Computed values

With DFT-LDA, we obtain for the (010) facet of Al₂NiRu₂Nb (Amm2) (slab thickness = 6.3 Å) (remark: doubtful: it includes the strain energy of another functional's geometry) an E_surf of 2.41 J/m^2.

Calculations on the (001) facet of Pt₈Nb (I4/mmm) (slab thickness = 5.9 Å) with rMS-RPBEl (remark: doubtful: it includes the strain energy of another functional's geometry) yield an E_surf of 2.32 J/m^2.

With DFT (PBEsol), we obtain for the (100) surface of UOS (P4/nmm) (7.5 Å film) an E_surf of 1.01 J/m^2.

Calculations on the (112̄0) facet of PdSrSb (P6₃/mmc) (slab thickness = 4.5 Å) with r2SCAN meta-GGA yield an E_surf of 0.86 J/m^2.

Calculations on the (100) facet of Ba₄AsBr₅ (Immm) (slab thickness = 9.7 Å) with DFT (PBEsol) yield an E_surf of 0.41 J/m^2.

With DFT (PBEsol), we obtain for the (100) surface of ThPt2B2C (I4/mmm) (7.6 Å film) an E_surf of 2.30 J/m^2.

Calculations on the (100) facet of VAg₂KO₄ (I4̄2m) (slab thickness = 14.5 Å) with mBEEF (remark: doubtful: it includes the strain energy of another functional's geometry) yield an E_surf of 0.34 J/m^2.

Calculations on the (101) surface of V8W (I4/mmm) (11.3 Å film) with r2SCAN+SOC yield an E_surf of 2.85 J/m^2.

Calculations on the (110) facet of AcOH (F4̄3m) (slab thickness = 8.3 Å) with SCAN (remark: doubtful: it includes the strain energy of another functional's geometry) yield an E_surf of 0.77 J/m^2.

With DFT-LDA, we obtain for the (100) facet of InAg₂MgBa (I4̄m2) (slab thickness = 9.0 Å) (remark: doubtful: it includes the strain energy of another functional's geometry) an E_surf of 0.79 J/m^2.

With DFT (PBEsol), we obtain for the (001) facet of CaCs₄F₅ (I4/m) (slab thickness = 9.0 Å) an E_surf of 0.19 J/m^2.

With BLYP, we obtain for the (110) facet of MoCsO₃ (P2₁/m) (slab thickness = 8.0 Å) an E_surf of 0.26 J/m^2.

With DFT (PBEsol), we obtain for the (11-20) surface of Ge6SiC (R3m) (9.5 Å film) an E_surf of 0.80 J/m^2.

Calculations on the (010) surface of LuBiO4 (P2/c) (10.8 Å film) with DFT (PBEsol) (remark: doubtful: the cells may differ in a second way, such as a distortion that only some of them made, so their differences needn't come from the stated change) yield an E_surf of 1.26 J/m^2.

With r2SCAN meta-GGA, we obtain for the (110) facet of NiPd₂Pt₂Fe₅ (P4mm) (slab thickness = 7.5 Å) an E_surf of 2.14 J/m^2.

With r2SCAN+rVV10+SOC, we obtain for the (101̄0) facet of AuYSi (P6̄2m) (slab thickness = 6.0 Å) (remark: doubtful: it includes the strain energy of another functional's geometry) an E_surf of 1.85 J/m^2.

With r2SCAN+SOC, we obtain for the (110) surface of CaZr4Zn5 (P4/mmm) (9.5 Å film) (remark: doubtful: it includes the strain energy of another functional's geometry) an E_surf of 1.47 J/m^2.

With r2SCAN meta-GGA, we obtain for the (112̄0) facet of PdIr₂Fe (R3m) (slab thickness = 4.0 Å) (remark: doubtful) an E_surf of 2.38 J/m^2.

With r2SCAN+SOC, we obtain for the (112̄0) facet of Y₅N (R3̄m) (slab thickness = 6.9 Å) (remark: doubtful: it includes the strain energy of another functional's geometry) an E_surf of 1.20 J/m^2.

With HSE12s, we obtain for the (101) facet of NiRh₄ (I4/mmm) (slab thickness = 7.9 Å) (remark: doubtful: it includes the strain energy of another functional's geometry) an E_surf of 2.40 J/m^2.

Calculations on the (110) surface of YHf4Ru5 (P4/mmm) (9.1 Å film) with r2SCAN+SOC (remark: doubtful: it includes the strain energy of another functional's geometry) yield an E_surf of 2.38 J/m^2.

With CHGNet 0.3.0+D3(BJ) (machine-learned potential), we obtain for the (110) facet of vacancy-ordered double perovskite PdRb₂Br₆ (slab thickness = 10.9 Å) an E_surf of 0.25 J/m^2.

With SG4, we obtain for the (100) surface of ScZrS (P4/nmm) (5.4 Å film) (remark: doubtful: it includes the strain energy of another functional's geometry) an E_surf of 1.43 J/m^2.

With DFT (PBEsol), we obtain for the (101) facet of YB₂C₂ (I4/mcm) (slab thickness = 6.4 Å) an E_surf of 1.92 J/m^2.